Computed values

crystal & space group & method & single-crystal elastic constant C11 [GPa] & single-crystal elastic constant C12 [GPa] & single-crystal elastic constant C13 [GPa] & single-crystal elastic constant C33 [GPa] & single-crystal elastic constant C44 [GPa] & single-crystal elastic constant C66 [GPa] \\
\hline
Pd9InSn2 & P4/mmm & r2SCAN & 199 & 149 & 146 & 199 & 71.8 & 72.2 \\